r2SCAN+rVV10 gives the band of the antisymmetric deformation of SiH3 bonded to Ge (2 modes per cell) at the reacting site before the step SiH3* → SiH* + H2(g) (at two bonded surface atoms (Ge-SiH3 and Ge-H)) on Si(110) with adsorbed H covering the rest of the surface (computational cell 1.3 nm² in area) (remark: not checked against measurements; this method's intensities are noisy on Si and Ge, and weak ones by twofold or more) an IIR per cell (E ⊥ surface) of 3.8 km/mol.
RPBE + dilute-defect thermodynamics predicts that Al3Y (space group P63/mmc) (Y excess of 0.2 at.%) (remark: the same calculation in r2SCAN missed its lab check on diffusion in compounds) has an effective diffusion activation energy, Al vacancy mechanism, c direction, 300 °C, including vacancy formation and migration of 1.60 eV, an effective activation energy for diffusion along c via the Al antisite-vacancy pair at 300 °C (formation + migration) of 10.00 eV, an effective activation energy for diffusion along c via the Y antisite-vacancy pair at 300 °C (formation + migration) of 1.34 eV and an apparent activation energy for diffusion parallel to c by the Al interstitial mechanism at 300 °C, formation and migration energies combined of 3.94 eV.
ωB97M-V without VV10//ωB97X-D3(BJ) gives gaseous GeCl2I2 (name: dichlorodiiodogermane) a magnitude of the dipole moment of 1.05 D.
transition-state theory on r2SCAN+rVV10 predicts that the etch step *IrCl3 + *Cl → IrCl4(g) (the Ir is an adatom, and takes Cl from the terrace) on Ir(111) with 1.0×10¹⁴ Cl/cm² on its terrace (periodic surface cell, 1.02 nm² in area) (remark: not checked against measurements; the products lie above the transition state) has a log10 of the rate coefficient for barrier crossing in s⁻¹ at 25 °C of 2.9, a log10 of the rate coefficient for barrier crossing in s⁻¹ at 250 °C of 7.1 and a log10 of the rate coefficient for barrier crossing in s⁻¹ at 600 °C of 9.4.
vdW-DF2 gives NiCp2 adsorbed on bare cubic TaN(100), distorted (coverage 0.65 per nm², intact) (remark: partly dissociated, with a bond stretched by over 18%; the thin slab distorts; the surface is metastable, as it has a lower form) a min. d(Ni–Ta), adsorbate Ni to surface Ta of 2.67 Å.
ωB97M-V//ωB97X-D3(BJ) gives gaseous InMe(NEtMe) (name: (ethylmethylamido)(methyl)indium) an In(5p) character of the hole left by vertical ionisation of 33 %, an In(5s) character of the hole left by vertical ionisation of 31 %, a C(2p) character of the hole left by vertical ionisation of 17 %, a N(2p) character of the hole left by vertical ionisation of 5 %, a share of the vertical-ionization hole orbital not accounted for by the isolated atoms' occupied shells of 6 % and an RMS radius of the vertically ionized orbital of 2.0 Å.
PBE0-D3(BJ)//ωB97X-D3(BJ) gives the gas-phase addition WOCl4 + HI → W(OH)Cl4I (remark: not checked against measurements) an enthalpy change of the reaction at 298 K of 28.5 kJ/mol.
B3LYP-D4/C-PCM with no outer waters gives the aqueous [Ni(C6H4O2)2(H2O)2]²⁻ ion (octahedral, triplet, ligand bound by 4 phenolic O; ligand, in any protonation state: catecholate) a length of the O–H bond to the most positive H atom of 0.971 Å, a zero point energy EZP of 577.3 kJ/mol and a coordination number of Ni of 6.
r2SCAN+rVV10//rev-vdW-DF2 gives Ru(tmm)(CO)2 adsorbed on Al-terminated RuAl(100) (tmm: trimethylenemethane) (remark: the same calculation in rev-vdW-DF2 missed its lab check; a bond is so stretched that an adsorbate may be little more than its pieces) a ΔEf [Ru(s), CH4(g), H2O(g), H2(g) reference] of 6.40 eV.
RPBE//rev-vdW-DF2 gives the reaction Mo(NH)(CO)2* → Mo(CO)2* + NH* on Mo/N-terminated β-Mo2N(001) (remark: this method puts whole depositions too far uphill; the surface itself rearranges) a ΔEr (each adsorbed species calculated separately) of -0.30 eV.
HSE predicts that P21/c HfO2 co-doped with 6.25% Gd and 3.12% Si on the cation sublattice, charge-compensated by vacancies on 1.56% of O sites (cell and ions relaxed to zero stress, single Hf29Gd2SiO63 SQS cell) (remark: not checked against measurements; 4f levels left out) has a calculated bandgap (counting any defect levels) of 5.67 eV.
PBEsol on r2SCAN+rVV10 geometries gives anatase TiO2 with 1 Al for Ti and 1 Sb for Ti in 16 formula units (lowest arrangement found, stress-free, space group Pmm2, the ideal anatase cell's axes a ≤ b) (remark: not checked against measurements) a mean Z*aa(Sb) of 4.43 e, a site-averaged b-axis Born effective charge of antimony of 5.74 e, a mean Sb Born charge Z* parallel to the c axis of 5.49 e, a mean Z*aa(O) of -3.05 e, a site-averaged b-axis Born effective charge of oxygen of -3.05 e and a mean O Born charge Z* parallel to the c axis of -2.68 e.
r2SCAN + transition-state theory with r2SCAN vibrations predicts that Si on Zr's site paired with one Zr vacancy in ZrSi (space group Cmcm) (remark: this method missed its lab check on diffusion in compounds; a lower path may exist) has a log10 of the defect diffusion coefficient along the b axis in cm²/s at 300 °C of -30.2.
scalar-relativistic r2SCAN predicts that a pair of neutral Tc and Ir atoms in vacuum (in the lowest electronic state located) has an energy of the HOMO with the atoms 0.35 Å apart of -3.69 eV, an energy of the HOMO with the atoms 0.4 Å apart of -3.80 eV, an energy of the HOMO with the atoms 0.45 Å apart of -2.61 eV, an energy of the HOMO with the atoms 0.5 Å apart of -3.12 eV, an energy of the HOMO with the atoms 0.6 Å apart of -3.58 eV and an energy of the HOMO with the atoms 0.7 Å apart of -4.10 eV.
HSE predicts that interstitial H near the interface of HfO2 on In-terminated InP(001) (0.1 Å into the amorphous HfO2 from interface 2, the lower cation-terminated (001) face of InP against HfO2, bonded to 1 O at charge +1, bonded to 1 O at charge -1) (remark: one site in one model; one charge is only metastable; includes a wider rearrangement of the stack; the H stays a proton, with its electrons on the stack's own atoms; this method missed its lab check) has a thermodynamic charge transition level ε(+1/-1) referenced to the InP valence band maximum of 1.47 eV, a conduction band minimum of InP minus the (+1/-1) charge transition level of -0.15 eV, a Fermi level above the amorphous HfO2 VBM at which charge states +1 and -1 have equal formation energy of 3.01 eV and a depth of the (+1/-1) defect level below the conduction band edge of amorphous HfO2 of 2.54 eV.
PW6B95-D3(BJ)//ωB97X-D3(BJ) gives the gas-phase abstraction Ir(EtCp)(chd) + OH → Ir(cyclo[C(CH2CH2)CHCHCHCH])(chd) + H2O (chd: 1,3-cyclohexadiene) (remark: the same calculation in ωB97M-V missed its lab check on activation energies) an enthalpic barrier at 298 K from infinitely separated reactants along the doublet reaction path of -17.3 kJ/mol.
r2SCAN+rVV10 predicts that the reaction 1/2 H2(g) → H(surface) on initially bare NiAl(110), after adsorbing 8.7 H per nm² (0.92 nm² cell) (remark: this method missed its lab check) has a mean energy change of the reaction on going from zero to this coverage of -0.37 eV and an incremental reaction energy, averaged from 4.3 per nm² up to this coverage of -0.29 eV.
r²SCAN gives an additional C atom in a-Ta36Si14N50 (in one cell, at the most stable site, with nearby atoms Si 1.94, Si 1.95, Ta 2.12, Ta 2.15, Ta 2.47 Å away) (remark: a learned potential made the glass) an AIM charge of C of -2.18 e, an est. partial vol. of C of -5.7 Å³ and a maximum atomic displacement in the host (occurring for Si) of 0.88 Å.
ωB97M-V/SMD//B3LYP-D4 gives the third transition state in the aqueous cleavage of the Si-Ge bond of Si(GeH3)3-GeH3 (a cluster model of SiGe) by HF2⁻ (3 further explicit waters, etchant at 1 mol/L, associative path; at this point: H transfer) a Wiberg bond index of the Si–Ge bond to the leaving group of 0.04, an IAO atomic charge at the Si centre of 0.61 e and a charge of the departing Ge atom in the intrinsic atomic orbital basis of -0.10 e.
ωB97M-V/SMD//B3LYP-D4 predicts that the second transition state in the aqueous cleavage of the Ge-Ge bond of Ge(GeH3)F2-GeH3 (a cluster model of germanium) by F⁻ (3 further explicit waters, etchant at 1 mol/L, associative path; at this point: Ge-O forms) has a Ge-Ge WBO (bond to leaving group) of 0.87, an IAO atomic charge at the Ge centre of 1.12 e, a charge of the departing Ge atom in the intrinsic atomic orbital basis of 0.21 e and a Wiberg bond index of the forming Ge–O bond of 0.09.
LAK on r2SCAN geometries gives an In atom (neighbours O at 2.10, 2.12, 2.13, 2.31 and 2.41 Å; H at 1.82 Å; nearest metal Zn at 3.11 Å; 1.82 Å from the defect) at interstitial H (charge -1; as H on metal; nearest metals In at 1.8 Å, In at 2.0 Å, In at 2.9 Å, In at 2.9 Å and In at 3.0 Å) in amorphous In-Zn oxide (In:Zn = 1:1) (remark: such values missed their lab check, which had only other elements; a learned potential made the glass; usually not the lowest form at this charge) a ¹¹⁵In quadrupole coupling C_Q (eQV_zz/h) of 329 MHz and an asymmetry parameter η of the electric field gradient tensor of 0.50.
r2SCAN + T-matrix and Boltzmann transport predicts that interstitial O in zinc-blende AlAs (space group F-43m) (neutral, 1e20 defects/cm³) (remark: this method missed its lab check; rough, as an atom is too loosely held to be harmonic) has a mean defect-induced phonon scattering rate at 0.5 THz of 3.1 ns⁻¹, a mean defect-induced phonon scattering rate at 1 THz of 0.26 ns⁻¹, a mean defect-induced phonon scattering rate at 1.5 THz of 1.7 ns⁻¹, a mean defect-induced phonon scattering rate at 2 THz of 36 ns⁻¹, a mean defect-induced phonon scattering rate at 3 THz of 49 ns⁻¹ and a mean defect-induced phonon scattering rate at 4 THz of 47 ns⁻¹.
RPBE//rev-vdW-DF2 predicts that dissociation of adsorbed TiI4 into TiI3* and I* on Si-terminated C54 TiSi2(111) (remark: the saddle has no imaginary mode on a rigid slab; the saddle is mainly another motion than the bond's breaking) has a saddle-point energy with respect to the gaseous reactant of 0.22 eV.
rev-vdW-DF2 gives Ti (titanium) (space group P63/mmc) a cohesive energy of the solid of 5.38 eV/atom. Experimentally, Ti (α (hcp), P63/mmc) has a cohesive energy of 4.85 eV per atom.
HSE predicts that AuCu3-type YSn3 (space group Pm-3m) (r2SCAN structure) has an areal ballistic conductance for transport normal to the (001) plane of 0.840 ×10¹⁵ S/m², an areal ballistic conductance for transport normal to the (110) plane of 0.810 ×10¹⁵ S/m² and an areal ballistic conductance for transport normal to the (111) plane of 0.804 ×10¹⁵ S/m².
B2GP-PLYP-D3(BJ)//ωB97X-D3(BJ) gives the gas-phase dissociation tBu-dad → (CH3)2CNCHCHNC(CH3)3 + CH3 (parent molecule: 1,4-di-tert-butyl-1,4-diazabutadiene) (remark: not checked against measurements; spin-contaminated) a bond dissociation energy at 0 K of 2.88 eV.
r²SCAN predicts that H segregated at the Σ7 (321)[-111] symmetric tilt grain boundary in fcc Cu (1 solute atom per 0.96 nm²) (remark: not checked against measurements) has a surface binding energy of the solute relative to an interstitial site in bulk Cu, negative for binding, at the most stable site on either fracture surface of -0.75 eV.
transition-state theory on ωB97M-V//r2SCAN+rVV10 predicts that H2O adsorbed on a full inhibitor layer of methanesulfonic acid (bound by MeSO3H + OH* → CH3SO3* + H2O; 4.2 per nm²) on a-HfO2 (6.7 OH/nm²) (1.19 nm² of surface per supercell) (remark: r2SCAN+rVV10 missed its lab check on layers' densities and losses; one patch of a glass that a learned potential made) has an activation energy of non-dissociative desorption at 250 °C (Arrhenius) of 0.91 eV, a log10 k_des (k_des in s⁻¹) for desorption of the intact molecule at 150 °C of 5.7, a log10 k_des (k_des in s⁻¹) for desorption of the intact molecule at 250 °C of 7.8, a log10 k_des (k_des in s⁻¹) for desorption of the intact molecule at 350 °C of 9.2 and a log10 k_des (k_des in s⁻¹) for desorption of the intact molecule at 450 °C of 10.2.
transition-state theory on rev-vdW-DF2//r2SCAN+rVV10 predicts that the reaction O-H* + AlCl3 → O-AlCl2* + HCl at a full inhibitor layer of (dimethylamino)trimethylsilane (bound by SiMe3(NMe2) + H* → SiC3H9* + C2H7N; 2.8 per nm²), less one molecule per cell, on amorphous SiO2 with 4.1 OH per nm² (1.45 nm² cell, gas at 10 Pa) (remark: not checked against measurements; one patch of a glass that a learned potential made; the slab has a lower form; with estimated vibrations) has a log10 of net reaction events per site per second at 150 °C, disregarding competing reactions of 4.3, a log10 of net reaction events per site per second at 250 °C, disregarding competing reactions of 4.3 and a log10 of net reaction events per site per second at 350 °C, disregarding competing reactions of 4.1.
r2SCAN+rVV10 gives a wurtzite AlN(0001) film sandwiched between two Ni(111) electrodes under short-circuit boundary conditions (thickness 8 cation planes, fcc-Ni strained in plane to the ferroelectric, atomically sharp interfaces, monodomain, plane index increasing along P) (remark: not checked against measurements) a mean net Bader charge on the cations of cation layer 1 of 2.39 e, a mean net Bader charge on the cations of cation layer 2 of 2.40 e, a mean net Bader charge on the cations of cation layer 3 of 2.40 e, a mean net Bader charge on the cations of cation layer 4 of 2.40 e, a mean net Bader charge on the cations of cation layer 5 of 2.40 e and a mean net Bader charge on the cations of cation layer 6 of 2.40 e.
ωB97M-V/C-PCM//B3LYP-D4 predicts that hydrolytic cleavage of the gallium–arsenic bond of the GaAs model compound Ga(OH)2(H2O)-AsH2 by H3O⁺ in aqueous acid (explicit solvation by 3 extra waters, 1 molar etchant, hydrolytic mechanism) (remark: this method missed its lab check; the metal has fewer neighbors than in many solids, so may react far more easily than its film; the metal may hold too few waters; ωB97M-V's barriers on metals are below measured ones) has an effective activation Gibbs energy at 25 °C (maximum rise above the lowest preceding minimum, reactants included) of 84.2 kJ/mol and a per-bond log10 TST rate (rate in s⁻¹) for 1 M etchant at T = 25 °C of -2.0.
rev-vdW-DF2 predicts that the bond scission of adsorbed Co(CO)2 that gives Co(CO)* and CO* on the Si-terminated (111) surface of CoSi2 has a length of the breaking Co-C bond in the transition state of 2.34 Å, a TS imaginary mode frequency with a frozen slab (absolute value) of 56 cm^-1, a net Bader charge of the adsorbate at the transition state of -0.52 e and a ZPVE correction to the forward barrier height of -0.01 eV.